P-3m1 Pd3P2S8(0001) on Fm-3m CaF2(111) by r²SCAN+rVV10 with HSE06 band edges -> VBO (Pd3P2S8 relative to CaF2) 2.66 eV, CBO (Pd3P2S8 relative to CaF2) -4.31 eV